Computed values

HCl-adsorbed AlN(101̄0) (surface density 3.2 HCl nm⁻², no preadsorbed species), 0.93 nm² supercell
functional: r2SCAN+rVV10
remark: from a provisional projection
arithmetic mean of the H-N ICOHP over added H atoms bonded to 1 N: -8.53 eV
ICOBI-derived mean bond order of H–N bonds formed by added H having 1 N in the first coordination shell: 0.83

rearranged NH₂/NH-terminated amorphous Si₃N₄ after adsorption of 3.4 HCl/nm², 1.16 nm² supercell
functional: r2SCAN+rVV10
remark: a rebuilt layer, which a real surface needn't reach; from a provisional projection; one patch of a glass that a learned potential made
arithmetic mean of the H-N ICOHP over added H atoms bonded to 1 N: -8.80 eV
ICOBI-derived mean bond order of H–N bonds formed by added H having 1 N in the first coordination shell: 0.81